1. amorphous indium gallium zinc oxide with an atomic ratio of In:Ga:Zn = 2:2:1, O atom (bonded to 3 Zn; 3.11 Å from the defect) at interstitial H (charge -1; as H on metal; nearest metals Zn at 1.7 Å, Ga at 1.7 Å, Ga at 3.1 Å, Ga at 3.4 Å and Zn at 3.5 Å): HSE06 on r2SCAN geometries (remark: such values missed their lab check; a learned potential made the glass; usually not the lowest form at this charge) quadrupole coupling C_Q of ¹⁷O 4.69 MHz